Computed values

r²SCAN gives an In atom (neighbours O at 2.05, 2.12, 2.14 and 2.22 Å; nearest metal Zn at 3.01 Å; 1.94 Å from the defect) with the most spin in its sphere at an O vacancy (charge +1; the missing O was bonded to 3 In; nearest metals In at 1.9 Å, In at 2.0 Å, In at 2.2 Å, Zn at 3.1 Å and In at 3.2 Å) in am-InGaZnO₄ (remark: not checked against measurements; a learned potential made the glass; it may ionize in a larger cell; this method's Ga and In couplings were 30 to 70% too small in two measured radicals; the isotropic part lacks core polarization; this form is never the stable one in HSE06) an a_iso(¹¹⁵In) of 2851 MHz, a principal value of A(¹¹⁵In) with the smallest magnitude of 2786 MHz, a principal ¹¹⁵In hyperfine coupling constant of intermediate magnitude of 2791 MHz and a largest-magnitude principal value of the ¹¹⁵In hyperfine tensor of 2977 MHz.